First-principles data

With r2SCAN meta-GGA, we obtain for an O atom (bonded to 3 In and 1 Zn; 2.77 Å from the defect) at an O vacancy (charge +2; the missing O was bonded to 3 In; nearest metals In at 2.3 Å, In at 2.7 Å, In at 2.8 Å, Zn at 2.9 Å and Zn at 3.0 Å) in amorphous In-Zn oxide (In:Zn = 2:1) (remark: not checked against measurements; a learned potential made the glass; includes a lasting rearrangement of the glass; without the cell's charged background, about 0.2 eV higher per unit of positive charge; with the core hole its sign may differ) an initial-state ΔBE(O 1s) vs. the O mean in the defect-free film of 0.10 eV and an initial-state oxygen 1s core-electron binding energy minus that of the same atom without the defect of 0.33 eV. Calculations on an O atom (bonded to 1 In and 2 Ga; 3.31 Å from the defect) at an O vacancy with one H 2.7 Å away (charge -1; as H on metal; the missing O was bonded to 1 In, 1 Ga and 1 Zn; the metals nearest to the vacant site are In at 1.3 Å, Ga at 1.6 Å, Zn at 2.7 Å, In at 3.1 Å and Ga at 3.4 Å) in amorphous InGaZnO4 (cooled at 270 K/ps) with r2SCAN meta-GGA (remark: not checked against measurements; a learned potential made the glass; metals trap two of the electrons, and in HSE06 such forms are almost never as stable as charge +1; without the cell's charged background, about 0.2 eV higher per unit of positive charge; with the core hole its sign may differ) yield an initial-state ΔBE(O 1s) vs. the O mean in the defect-free film of -0.36 eV and an initial-state oxygen 1s core-electron binding energy minus that of the same atom without the defect of -0.23 eV. With r2SCAN meta-GGA, we obtain for an O atom (neighbours Ga at 1.80 Å (which has 4 O), Ga at 1.85 Å (4 O), In at 2.31 Å (6 O)) in amorphous In-Ga-Zn-O (In:Ga:Zn = 1:4:1) (defect-free, melt-quenched sample 6) (remark: not checked against measurements; a learned potential made the glass) an initial-state ΔBE(O 1s) vs. the O mean in the defect-free film of -0.11 eV. With r2SCAN meta-GGA, we obtain for an O atom (bonded to 3 In; 3.02 Å from the defect) at an O vacancy (charge +2; the missing O was bonded to 1 In and 2 Zn; nearest metals In at 2.2 Å, Zn at 2.7 Å, Zn at 2.8 Å, Zn at 2.8 Å and Zn at 3.0 Å) in amorphous In-Ga-Zn-O (In:Ga:Zn = 5:1:6) (remark: not checked against measurements; a learned potential made the glass; includes a lasting rearrangement of the glass; without the cell's charged background, about 0.2 eV higher per unit of positive charge; with the core hole its sign may differ) an initial-state ΔBE(O 1s) vs. the O mean in the defect-free film of -0.51 eV and an initial-state oxygen 1s core-electron binding energy minus that of the same atom without the defect of -0.17 eV.